DFT results

| compound | system | functional | remark | result |
|---|---|---|---|---|
| oxygen vacancy near the Al₂O₃/GaN(0001) interface | a-Al₂O₃/GaN(0001) Ga-face, interface 1, 1.1 Å into the a-Al₂O₃ | TASK | one site in one model; a metastable level in HSE06; includes a wider rearrangement of the stack; the same calculation in HSE06 missed its lab check | (+1/0) charge transition level above the VBM of GaN 1.58 eV |
| an O vacancy with added 2 H near the interface of SiO2 on the polar faces of GaN | 0.7 Å into the amorphous SiO2 from interface 1, the Ga face, (0001), of GaN against SiO2 | HSE06 | one site in one model; a metastable level; the passivant doesn't stay bonded at the defect; this method missed its lab check | (+4/+3) charge transition level above the VBM of GaN 1.90 eV |
| near-interface H_i at the GaN(0001)/HfO₂ interface | HfO₂ on N-face GaN(000-1), interface 2, 2.4 Å deep in the GaN, 1 N neighbours for q = +1, 3 Ga for q = -1 | TASK | one site in one model; one charge is only metastable; its depth differs with its charge; the same calculation in HSE06 missed its lab check | (+1/0) charge transition level above the VBM of GaN 5.15 eV |
| N vacancy with added 2 H near the interface of pseudomorphic Al0.25Ga0.75N on GaN(0001) | 1.0 Å into the Al0.25Ga0.75N from interface 1, the Ga face, (0001), of GaN against Al0.25Ga0.75N | TASK | one site in one model; the same calculation in HSE06 missed its lab check | (+3/+1) charge transition level above the VBM of GaN 0.47 eV; (+1/-1) charge transition level above the VBM of GaN 2.95 eV |
| Ga dangling bond with three N back-bonds plus an added S atom near the interface between Si₃N₄ and the polar faces of GaN | in the GaN, 0.6 Å away from interface 1 with Si₃N₄, gallium face (0001) | HSE06 | one site in one model; a metastable level; a lower structure may be missing; the passivant also bonds to other atoms; its rebonding leaves an atom further out short of a bond; this method missed its lab check | (+1/0) charge transition level above the VBM of GaN 2.02 eV |
| oxygen vacancy near the Al₂SiO₅/GaN(0001) interface | d = 3.3 Å into a-Al₂SiO₅ from interface 1 (GaN Ga face (0001) / Al₂SiO₅), site bonded to 2×Al + 1×Si | HISS | one site in one model; one charge is only metastable; includes a wider rearrangement of the stack; not converged with the cell's size; a lower structure may be missing; the same calculation in HSE06 missed its lab check | (+2/+1) charge transition level above the VBM of GaN 4.98 eV |